DFT results

DFT (r2SCAN) gives rhombohedral SrPt6Al12 [R-3m] a zz component of the Sr electric-field-gradient tensor in its principal axis system of -1.27 ×10²¹ V/m², an EFG asymmetry parameter η at the Sr site of 0.00, a Sr quadrupolar coupling magnitude of 9.36 MHz and a highest NQR transition frequency for Sr of 1.56 MHz.